First-principles data

crystal  space group  case  functional  result
Cd2Hg2ZnS5  I-4m2  -1% biaxial strain in the (001) plane  Stillinger-Weber (force field)  lowest zone-centre optic mode frequency (negative when imaginary) 41.98 cm-1
NO2  Im-3  at 4 gigapascals  r2SCAN+D3(BJ)  lowest zone-centre optic mode frequency (negative when imaginary) 94.89 cm-1
In4As3Bi  Amm2  -  GFN1-xTB (tight binding)  lowest zone-centre optic mode frequency (negative when imaginary) -29.20 cm-1
AgCs3Te  P63/m  -  WC  lowest zone-centre optic mode frequency (negative when imaginary) 23.84 cm-1
Al2B2AsP3  Pm  -  SevenNet-l3i5 (machine-learned potential)  lowest zone-centre optic mode frequency (negative when imaginary) 116.1 cm-1
Al2ZnAu2La  P-3m1  -  SevenNet-0 (machine-learned potential)  lowest zone-centre optic mode frequency (negative when imaginary) 38.09 cm-1
RbCsHOCl  P1  +0.75% isotropic strain within the (001) plane  GAM  lowest zone-centre optic mode frequency (negative when imaginary) 36.00 cm-1
SrGa2Se2Te2  Cccm  -  HSE06  lowest zone-centre optic mode frequency (negative when imaginary) 35.59 cm-1
Al4PBiSb2  P-4m2  -  HSE06  lowest zone-centre optic mode frequency (negative when imaginary) 48.29 cm-1
K2PbSe2O8  R-3m  -2.4% biaxial strain in the (11-20) plane, other dimensions held  r²SCAN  lowest zone-centre optic mode frequency (negative when imaginary) 20.53 cm-1; orientationally averaged electronic relative permittivity εr,∞ 3.160; long-wavelength refractive index n∞ averaged over polarisation directions 1.778
TiMg2Se4  Fd-3m  at 1.5 gigapascals  PBEsol  lowest zone-centre optic mode frequency (negative when imaginary) 57.43 cm-1
Rh3V2  Immm  at 4 gigapascals  r²SCAN  lowest zone-centre optic mode frequency (negative when imaginary) 95.52 cm-1
Hf2AlC  R-3m  -  PET-OMAD-S (machine-learned potential)  lowest zone-centre optic mode frequency (negative when imaginary) 128.9 cm-1
K2PbGeBr6  R3  at 1.5 GPa  r²SCAN  lowest zone-centre optic mode frequency (negative when imaginary) 31.51 cm-1
HfSi4C5  Cm  -  PET-OMat-S (machine-learned potential)  lowest zone-centre optic mode frequency (negative when imaginary) 103.2 cm-1
WMgS4  P2/c  -3% isotropic strain within the (100) plane  r²SCAN  lowest zone-centre optic mode frequency (negative when imaginary) 44.79 cm-1